Calculations on tetragonal CrO₆Te in P4mm (at 20 GPa) with DFT (PBEsol) yield a change in volume of -9.674 %.
Calculations on tetragonal Al₃CNi₉ in P4/mmm (at 9 GPa) with DFT (PBE) yield a change in volume of -4.325 %.
With r2SCAN+rVV10, we obtain for trigonal Al₄In₂N₃Sb₃ in P3m1 (at 2 GPa) a change in volume of -2.570 %.
Calculations on trigonal AlAuLu₂Se₅ in P3m1 (at 1 GPa) with rev-vdW-DF2 yield a change in volume of -2.156 %.
Calculations on rhombohedral NiRuSi₄ in R3̄m (at 2.5 GPa) with DFT (PBEsol) yield a change in volume of -1.454 %.
With PBE+D3(BJ), we obtain for B2NP in P-6m2 (at 3 GPa) a change in volume of -8.412 %.
Calculations on rhombohedral As₂BGa in R3m (at 6 GPa) with DFT (PBE) yield a change in volume of -6.095 %.
With DFT-LDA, we obtain for trigonal Cd₃SeTe₂ in P3m1 (at 6 GPa) a change in volume of -9.216 %.
Calculations on Sn3Si5C4Ge4 in P3m1 (at 2.5 GPa) with r2SCAN meta-GGA yield a change in volume of -2.347 %.
Calculations on rhombohedral CdGe₂HgSr₄ in R3̄m (at 4 GPa) with DFT (PBEsol) yield a change in volume of -8.568 %.
Calculations on tetragonal La₂O₆ScTi in P4/mmm (at 3 GPa) with DFT (PBE) yield a change in volume of -1.737 %.
With DFT (PBE), we obtain for tetragonal CuH₂InO₂ in P4̄m2 (at 8 GPa) a change in volume of -9.911 %.
With PBE+D3(BJ), we obtain for Hf4ZrS2Se8 in P-3m1 (at 4.5 GPa) a change in volume of -9.038 %.
Calculations on Ni2SSe in P-6m2 (at 4.5 GPa) with DFT (PBEsol) yield a change in volume of -2.822 %.
Calculations on CuMnO2 in P4/mmm (at 1.5 GPa) with DFT (PBE) yield a change in volume of -1.639 %.
Calculations on trigonal CPbSiSn in P3m1 (at 2 GPa) with rev-vdW-DF2 yield a change in volume of -3.067 %.